Calculated properties

Task: estimate the r²SCAN result for Na3WO4Cl in P4/nmm.
Answer: EFG tensor eigenvalue V_zz for W -11.5 ×10²¹ V/m², W quadrupolar asymmetry parameter η_Q 0.00, EFG tensor eigenvalue V_zz for O 1.40 ×10²¹ V/m², O quadrupolar asymmetry parameter η_Q 0.91, abs(C_Q) for O 0.865 MHz and maximum oxygen nuclear quadrupole resonance (NQR) frequency 0.232 MHz

Task: estimate the r2SCAN+rVV10 result for CsAg2SbCl6 in R3.
Answer: EFG tensor eigenvalue V_zz for Cs 5.27 ×10²¹ V/m², Cs quadrupolar asymmetry parameter η_Q 0.00, abs(C_Q) for Cs 0.437 MHz, maximum cesium nuclear quadrupole resonance (NQR) frequency 0.094 MHz, EFG tensor eigenvalue V_zz for Sb -5.80 ×10²¹ V/m² and Sb quadrupolar asymmetry parameter η_Q 0.00

Q: What does r2SCAN+rVV10 give for 3R-TaSe2?
A: The EFG tensor eigenvalue V_zz for Ta is -18.0 ×10²¹ V/m², the Ta quadrupolar asymmetry parameter η_Q is 0.06, the abs(C_Q) for Ta is 1383 MHz and the maximum tantalum nuclear quadrupole resonance (NQR) frequency is 296 MHz.

Task: estimate the r²SCAN result for ilmenite-type MgSnO3.
Answer: EFG tensor eigenvalue V_zz for O -6.20 ×10²¹ V/m², O quadrupolar asymmetry parameter η_Q 0.64, abs(C_Q) for O 3.84 MHz and maximum oxygen nuclear quadrupole resonance (NQR) frequency 1.08 MHz